According to r2SCAN on r2SCAN+rVV10 geometries, a surface Ta atom (bonded to 10 Ta, and to O of the adsorbate; 0.1 Å above the adsorbate-free surface's top heavy atom; one of 7 alike) beside reacted RuO4 (split into ORu (on Ta) and 3 × O (on Ta)) on bare Ta(110) (coverage 0.81 per nm²) (remark: other products may be lower) has a ground-state partial charge on Ta from Bader analysis of 0.32 e, a Ta Bader charge (core-hole state, incl. hole charge) of -0.35 e and a CLS_max − CLS_min for Ta 4f7/2 over like atoms (initial state) of 0.13 eV.